Computed values

Ca2PtZn (space group No. 38) was studied in DFT (PBEsol) (remark: doubtful: it includes the strain energy of another functional's geometry), where its ΔEf equals -0.58 eV atom⁻¹.